{"formula": "Si DB with N_2O backbonding near the Si2N2O/Si(001) interface", "case": "3.4 Å from interface 2 on the amorphous Si2N2O side", "xc": "r2SCAN", "remark": "one site in one model; shallow levels aren't counted", "single stable charge state over the full range of EF in the Si gap [e]": 1}
{"formula": "a regular Si-Si bond near the interface of SiO2 on Si(001) (model 2)", "case": "0.7 Å into the Si from interface 1, at a site bonded to 1 O + 3 Si", "xc": "r2SCAN", "remark": "one site in one model; shallow levels aren't counted", "single stable charge state over the full range of EF in the Si gap [e]": 0.00}
{"formula": "O vacancy with added 2 H near the interface of Al2O3 on Si(001)", "case": "0.2 Å into the amorphous Al2O3 from interface 1, the upper (001) face of Si against Al2O3", "xc": "TASK", "remark": "one site in one model; shallow levels aren't counted", "single stable charge state over the full range of EF in the Si gap [e]": 0.00}
{"formula": "regular Si-Si bond with added NH near the interface of Si4O5N2 on Si(001)", "case": "Si side of interface 1, d = 1.0 Å", "xc": "HSE06", "remark": "one site in one model; shallow levels aren't counted; a lower structure may be missing", "single stable charge state over the full range of EF in the Si gap [e]": 0.00}
{"formula": "a Si dangling bond (backed by two Si and one O) with added O near the interface of HfO2 on Si(001)", "case": "0.5 Å into the Si from interface 1, the upper (001) face of Si against HfO2", "xc": "r2SCAN", "remark": "one site in one model; shallow levels aren't counted; a lower structure may be missing; the passivant also bonds to other atoms", "single stable charge state over the full range of EF in the Si gap [e]": -1}
{"formula": "an N dangling bond (backed by two Si) with added H near the interface of Si3N4 on Si(001)", "case": "1.4 Å into the amorphous Si3N4 from interface 2", "xc": "HSE06", "remark": "one site in one model; shallow levels aren't counted; a lower structure may be missing", "single stable charge state over the full range of EF in the Si gap [e]": 0.00}